Calculated properties

Boltzmann transport at a constant relaxation time (r²SCAN's bands fitted to HSE06's, with spin-orbit coupling) predicts that BaAg2GeTe4 (space group I222) has a (S²σ)_max for electron doping (CRTA, τ = 10 fs, T = 300 K) of 6.4 μW/(cm K²), a maximum n-type power factor along the best axis at 300 K (τ = 10 fs) of 7.6 μW/(cm K²), a (S²σ)_max for hole doping (CRTA, τ = 10 fs, T = 300 K) of 3.6 μW/(cm K²), a (S²σ)_max for hole doping along the highest-PF axis (CRTA, τ = 10 fs, T = 300 K) of 5.7 μW/(cm K²), an intrinsic (undoped) thermoelectric power at 300 K of 10 uV/K and an n-type conductivity mass at 300 K and a doping level of 10²⁰ cm⁻³ of 0.41 m₀. Boltzmann transport at a constant relaxation time (r²SCAN's bands fitted to HSE06's, with spin-orbit coupling) gives InTe-I a (S²σ)_max for electron doping (CRTA, τ = 10 fs, T = 300 K) of 11.0 μW/(cm K²), a maximum n-type power factor along the best axis at 300 K (τ = 10 fs) of 11.4 μW/(cm K²), a (S²σ)_max for hole doping (CRTA, τ = 10 fs, T = 300 K) of 3.6 μW/(cm K²), a (S²σ)_max for hole doping along the highest-PF axis (CRTA, τ = 10 fs, T = 300 K) of 5.0 μW/(cm K²), an intrinsic (undoped) thermoelectric power at 300 K of -86 uV/K and an n-type conductivity mass at 300 K and a doping level of 10²⁰ cm⁻³ of 0.27 m₀.